Calculated properties

compound	space group	case	functional	remark	result
(010) monoclinic TiNbCN surface	#12	7.7-Å-thick slab	r2SCAN+rVV10	-	work function Φ 3.54 eV
trigonal Cd₃SSe₂	#164	-	PBE+D3(BJ)	doubtful	electronic density of states near the Fermi level (within about 0.4 eV) 0.135 states/eV per atom
rhombohedral GaAlP₂	#160	neutral vacant Ga site (VGa), 28-atom supercell	r2SCAN	-	total spin moment m_s of the cell 2.998 Bohr magnetons; largest on-site spin moment 0.232 Bohr magnetons
tetragonal Zr₂CN	#123	neutral vacant C site (VC), 32-atom supercell	PBE	-	electronic density of states near the Fermi level (within about 0.4 eV) 0.261 states/eV per atom
CoO	-	(001) thin film, approximately 12 Å thick, with Mg on the outermost Co sites	PBEsol	-	electronic density of states near the Fermi level (within about 0.2 eV) 1.000 states/eV per atom; spin polarisation in the vicinity of the Fermi level -92.58 %; largest on-site spin moment 2.509 Bohr magnetons
trigonal WMoN₂	#156	-	r2SCAN	-	electronic density of states near the Fermi level (within about 0.4 eV) 0.360 states/eV per atom
CdZnO2	R3m	(11-20) surface, 6.6 Å film	MACE-MPA-0+D3(BJ) (machine-learned potential)	-	γ_surf 0.91 J m-2
(110) orthorhombic MoReS₂Te₂ surface	#44	15.1-Å-thick slab	PBE	-	work function Φ 4.68 eV
monoclinic Mn₂Fe₃	#12	-	LDA	-	minimum atomic pair distance r_min 2.381 Å
triclinic SiGe	#1	neutral antisite Si on the Ge sublattice (SiGe) (site 1 of 5), silicon-rich, 30 atoms/cell	r2SCAN	doubtful: it includes the strain energy of another functional's geometry	E_f 0.02 eV
hexagonal Al₄As₂S₃	#187	-	PW91	doubtful	electronic density of states near the Fermi level (within about 0.4 eV) 0.209 states/eV per atom
trigonal Pt₆Se₅STe₆	#157	-	r2SCAN	doubtful: it includes the strain energy of another functional's geometry	mixing energy relative to PtSTe and PtSeTe in the P-3m1 structure 0.284 meV atom⁻¹